We ran r²SCAN on Cu₂O₂Ra in I4₁/amd, tetragonal and found that its electron DOS mass m_de is 0.41 mₑ, its effective density of states for electrons at T = 300 K is 6.7e+18 cm⁻³, its energy offset of the second conduction band from the first is 0.29 eV, its effective mass of a hole (m*_h) is 1.2 mₑ, its hole DOS effective mass is 1.7 mₑ and its effective density of states for holes at T = 300 K is 5.4e+19 cm⁻³.
When InO₁₂P₃Ti₂ in R3̄c, rhombohedral is calculated with r2SCAN+U, the electron DOS mass m_de is 16 mₑ, the effective density of states for electrons at T = 300 K is 1.6e+21 cm⁻³, the energy offset of the second conduction band from the first is 0.00 eV, the effective mass of a hole (m*_h) is 5.0 mₑ, the hole DOS effective mass is 7.8 mₑ and the effective density of states for holes at T = 300 K is 5.5e+20 cm⁻³.
We ran r2SCAN+U on Cr₂Li₆O₇ in P1̄, triclinic and found that its electron DOS mass m_de is 15 mₑ, its effective density of states for electrons at T = 300 K is 1.5e+21 cm⁻³, its gap to the next-higher conduction band in the same spin channel is 0.02 eV, its effective mass of a hole (m*_h) is 10 mₑ, its hole DOS effective mass is 11 mₑ and its effective density of states for holes at T = 300 K is 9e+20 cm⁻³.
When Li4DyHo3S8 in R-3m is calculated with r²SCAN, the electron DOS mass m_de is 1.1 mₑ, the effective density of states for electrons at T = 300 K is 3e+19 cm⁻³, the energy offset of the second conduction band from the first is 0.00 eV, the effective mass of a hole (m*_h) is 0.96 mₑ, the hole DOS effective mass is 2.8 mₑ and the effective density of states for holes at T = 300 K is 1.1e+20 cm⁻³.
We ran r²SCAN on AgO₈S₂Y in R3̄, rhombohedral and found that its electron DOS mass m_de is 0.74 mₑ, its effective density of states for electrons at T = 300 K is 1.6e+19 cm⁻³, its energy offset of the second conduction band from the first is 1.91 eV, its effective mass of a hole (m*_h) is 10 mₑ, its hole DOS effective mass is 22 mₑ and its effective density of states for holes at T = 300 K is 2.5e+21 cm⁻³.
We ran r2SCAN+rVV10 on ordered Cs₀.₅Rb₀.₅InCl₂ in P2/m, monoclinic and found that its electron DOS mass m_de is 0.52 mₑ, its effective density of states for electrons at T = 300 K is 9.4e+18 cm⁻³, its energy offset of the second conduction band from the first is 0.65 eV, its effective mass of a hole (m*_h) is 2.6 mₑ, its hole DOS effective mass is 3.2 mₑ and its effective density of states for holes at T = 300 K is 1.5e+20 cm⁻³.
When C₂₄H₃₆N₂NiO₈ in P1, triclinic is calculated with r2SCAN+rVV10, the electron DOS mass m_de is 9.0 mₑ, the effective density of states for electrons at T = 300 K is 6.8e+20 cm⁻³, the gap to the next-higher conduction band in the same spin channel is 0.37 eV, the energy of the opposite-spin conduction band minimum above the CBM is 0.75 eV, the effective mass of a hole (m*_h) is 39 mₑ and the hole DOS effective mass is 7.9 mₑ.
We ran r2SCAN+rVV10 on Br₅CsLiY in C2/c, monoclinic and found that its electron DOS mass m_de is 2.8 mₑ, its effective density of states for electrons at T = 300 K is 1.2e+20 cm⁻³, its energy offset of the second conduction band from the first is 0.10 eV, its effective mass of a hole (m*_h) is 7.6 mₑ, its hole DOS effective mass is 11 mₑ and its effective density of states for holes at T = 300 K is 9.4e+20 cm⁻³.
We ran r²SCAN on CO₇SiYb₂ in P1̄, triclinic and found that its electron DOS mass m_de is 31 mₑ, its effective density of states for electrons at T = 300 K is 4.4e+21 cm⁻³, its gap to the next-higher conduction band in the same spin channel is 0.00 eV, its effective mass of a hole (m*_h) is 13 mₑ, its hole DOS effective mass is 8.6 mₑ and its effective density of states for holes at T = 300 K is 6.3e+20 cm⁻³.
When Cu₅Na₂O₁₄Si₄ in P1̄, triclinic is calculated with r²SCAN, the electron DOS mass m_de is 10 mₑ, the effective density of states for electrons at T = 300 K is 8e+20 cm⁻³, the gap to the next-higher conduction band in the same spin channel is 0.01 eV, the effective mass of a hole (m*_h) is 25 mₑ, the hole DOS effective mass is 14 mₑ and the effective density of states for holes at T = 300 K is 1.2e+21 cm⁻³.
When H₄MgNa₂ in I4₁/acd, tetragonal is calculated with r²SCAN, the electron DOS mass m_de is 1.7 mₑ, the effective density of states for electrons at T = 300 K is 5.7e+19 cm⁻³, the energy offset of the second conduction band from the first is 0.00 eV, the effective mass of a hole (m*_h) is 1.1 mₑ, the hole DOS effective mass is 2.9 mₑ and the effective density of states for holes at T = 300 K is 1.3e+20 cm⁻³.
When Cs₂F₈IK in I4̄m2, tetragonal is calculated with r²SCAN, the electron DOS mass m_de is 11 mₑ, the effective density of states for electrons at T = 300 K is 9.7e+20 cm⁻³, the energy offset of the second conduction band from the first is 0.01 eV, the effective mass of a hole (m*_h) is 12 mₑ, the hole DOS effective mass is 19 mₑ and the effective density of states for holes at T = 300 K is 2.1e+21 cm⁻³.
We ran r²SCAN on Hf₂N₂O in P1, triclinic and found that its electron DOS mass m_de is 0.65 mₑ, its effective density of states for electrons at T = 300 K is 1.3e+19 cm⁻³, its energy offset of the second conduction band from the first is 0.64 eV, its effective mass of a hole (m*_h) is 1.9 mₑ, its hole DOS effective mass is 3.3 mₑ and its effective density of states for holes at T = 300 K is 1.5e+20 cm⁻³.
We ran r²SCAN on AtLiO₃ in P6₃, hexagonal and found that its electron DOS mass m_de is 0.93 mₑ, its effective density of states for electrons at T = 300 K is 2.2e+19 cm⁻³, its energy offset of the second conduction band from the first is 0.71 eV, its effective mass of a hole (m*_h) is 3.7 mₑ, its hole DOS effective mass is 5.8 mₑ and its effective density of states for holes at T = 300 K is 3.5e+20 cm⁻³.
When BiHoRb₂S₄ in P2/m, monoclinic is calculated with r2SCAN+rVV10, the electron DOS mass m_de is 0.58 mₑ, the effective density of states for electrons at T = 300 K is 1.1e+19 cm⁻³, the energy offset of the second conduction band from the first is 0.44 eV, the effective mass of a hole (m*_h) is 0.80 mₑ, the hole DOS effective mass is 1.4 mₑ and the effective density of states for holes at T = 300 K is 4.3e+19 cm⁻³.
When Sb₂Se₃ in Fdd2, orthorhombic is calculated with r2SCAN+rVV10, the electron DOS mass m_de is 0.49 mₑ, the effective density of states for electrons at T = 300 K is 8.5e+18 cm⁻³, the energy offset of the second conduction band from the first is 0.19 eV, the effective mass of a hole (m*_h) is 0.15 mₑ, the hole DOS effective mass is 0.40 mₑ and the effective density of states for holes at T = 300 K is 6.2e+18 cm⁻³.
When Ca₂NSbSr in P4/mmm, tetragonal is calculated with r²SCAN, the electron DOS mass m_de is 0.47 mₑ, the effective density of states for electrons at T = 300 K is 8e+18 cm⁻³, the energy offset of the second conduction band from the first is 0.00 eV, the effective mass of a hole (m*_h) is 0.29 mₑ, the hole DOS effective mass is 0.32 mₑ and the effective density of states for holes at T = 300 K is 4.6e+18 cm⁻³.
We ran r2SCAN+U on F₆NiRb₂Sn in Fm3̄m, cubic and found that its electron DOS mass m_de is 7.7 mₑ, its effective density of states for electrons at T = 300 K is 5.4e+20 cm⁻³, its gap to the next-higher conduction band in the same spin channel is 0.00 eV, its effective mass of a hole (m*_h) is 1.5 mₑ, its hole DOS effective mass is 2.9 mₑ and its effective density of states for holes at T = 300 K is 1.2e+20 cm⁻³.
We ran r²SCAN on BNaO₃Sr in P2₁/c, monoclinic and found that its electron DOS mass m_de is 0.58 mₑ, its effective density of states for electrons at T = 300 K is 1.1e+19 cm⁻³, its energy offset of the second conduction band from the first is 0.64 eV, its effective mass of a hole (m*_h) is 3.5 mₑ, its hole DOS effective mass is 8.2 mₑ and its effective density of states for holes at T = 300 K is 5.9e+20 cm⁻³.
We ran r2SCAN+rVV10 on Cs2SiB4S9 in C2 and found that its electron DOS mass m_de is 4.1 mₑ, its effective density of states for electrons at T = 300 K is 2e+20 cm⁻³, its energy offset of the second conduction band from the first is 0.95 eV, its effective mass of a hole (m*_h) is 2.7 mₑ, its hole DOS effective mass is 2.4 mₑ and its effective density of states for holes at T = 300 K is 9.1e+19 cm⁻³.
When K₃S₃Zr in C2/m, monoclinic is calculated with r2SCAN+rVV10, the electron DOS mass m_de is 0.89 mₑ, the effective density of states for electrons at T = 300 K is 2.1e+19 cm⁻³, the energy offset of the second conduction band from the first is 0.35 eV, the effective mass of a hole (m*_h) is 1.6 mₑ, the hole DOS effective mass is 3.5 mₑ and the effective density of states for holes at T = 300 K is 1.7e+20 cm⁻³.
We ran r²SCAN on F₈KTl₂ in C2/m, monoclinic and found that its electron DOS mass m_de is 3.7 mₑ, its effective density of states for electrons at T = 300 K is 1.8e+20 cm⁻³, its gap to the next-higher conduction band in the same spin channel is 3.21 eV, its energy of the opposite-spin conduction band minimum above the CBM is 1.50 eV, its effective mass of a hole (m*_h) is 3.4 mₑ and its hole DOS effective mass is 4.7 mₑ.
We ran r2SCAN+rVV10 on K2AlBr5 in I4mm and found that its electron DOS mass m_de is 0.48 mₑ, its effective density of states for electrons at T = 300 K is 8.4e+18 cm⁻³, its energy offset of the second conduction band from the first is 1.21 eV, its effective mass of a hole (m*_h) is 2.7 mₑ, its hole DOS effective mass is 3.8 mₑ and its effective density of states for holes at T = 300 K is 1.9e+20 cm⁻³.
We ran r²SCAN on AgCs₂F₇Mg₂ in I4/mmm, tetragonal and found that its electron DOS mass m_de is 0.77 mₑ, its effective density of states for electrons at T = 300 K is 1.7e+19 cm⁻³, its energy offset of the second conduction band from the first is 2.06 eV, its effective mass of a hole (m*_h) is 11 mₑ, its hole DOS effective mass is 14 mₑ and its effective density of states for holes at T = 300 K is 1.3e+21 cm⁻³.